{"compound": "Cs1 Cu1 Nd2 Se4", "space_group": "Cmcm, No. 63", "method": "r2SCAN", "remark": "4f levels left out", "calculated E_gap [eV]": 1.03}
{"compound": "O4 Pa1 Sb1", "space_group": "I4_1/amd, No. 141", "method": "HSE06", "calculated E_gap [eV]": 2.70}
{"compound": "Ba2 Hf1 S4", "space_group": "I4/mmm, No. 139", "method": "r²SCAN+rVV10", "net magnetic moment μ [μB per atom]": 0.00}
{"compound": "Tl4V2O7", "space_group": "P-3m1", "method": "r2SCAN", "hole effective mass in the heaviest direction [m0]": 1.33, "VB1–VB2 splitting at the VBM [eV]": 0.85, "smallest vertical gap to the next band up among states near the conduction band edge [eV]": 0.00, "closest approach in energy of the top valence band to the next lower band around the VBM [eV]": 0.76, "absolute CBM offset between spin channels [eV]": 0.00, "energy separation between the VBM and the opposite-spin valence band edge [eV]": 0.00}